amorphous SiO2 with 4.1 OH per nm², reaction OH* + iPrOH → OiPr* + H2O (iPrOH = isopropanol), 1.45 nm² cell, gas at 10 Pa
functional: transition-state theory on optB88-vdW//r²SCAN+rVV10
remark: r2SCAN+rVV10 missed its lab check on sticking probabilities; one patch of a glass that a learned potential made; the slab has a lower form
Arrhenius activation energy of the reaction from the adsorbed state at 250 °C: 1.40 eV
log10 of the rate constant from the adsorbed state in s⁻¹ at 250 °C: -1.9
log10(k_rev/s⁻¹) at 250 °C: 5.2
decadic logarithm of the reaction probability per incident molecule at 250 °C: -8.4

β-Si₃N₄(0001) with mixed OH/NH termination (6.0 and 6.0 groups per nm², respectively), reaction O-H* + HfCl4 → O-HfCl3* + HCl at a full inhibitor layer of (dimethylamino)trimethylsilane (bound by SiMe3(NMe2) + H* → SiC3H9* + C2H7N; 2.0 per nm²), 1.50 nm² surface unit cell, gas-phase pressure of 10 Pa
functional: transition-state theory on rev-vdW-DF2//r²SCAN+rVV10
remark: not checked against measurements; from a constrained structure, not a true saddle; the slab has a lower form; with estimated vibrations
Arrhenius activation energy of the reaction from the adsorbed state at 250 °C: 1.29 eV
log10 of the rate constant from the adsorbed state in s⁻¹ at 250 °C: -0.9
decadic logarithm of the reaction probability per incident molecule at 250 °C: -16.0

clean ruthenium (0001) surface, reaction Hf(NMe2)4 → C8H23HfN4* + H* (by C-H scission; Hf(NMe2)4 = tetrakis(dimethylamido)hafnium) at a full inhibitor layer of 1,3-dimethylimidazol-2-ylidene (bound by IMe → C5H7N2* + ½ H2; 3.8 per nm²), 1.57 nm² surface unit cell, gas-phase pressure of 10 Pa
functional: transition-state theory on rev-vdW-DF2//r²SCAN+rVV10
remark: not checked against measurements; a higher saddle may lie on the way; with estimated vibrations
Arrhenius activation energy of the reaction from the adsorbed state at 250 °C: 2.85 eV
log10 of the rate constant from the adsorbed state in s⁻¹ at 250 °C: -18.8
decadic logarithm of the reaction probability per incident molecule at 250 °C: -33.3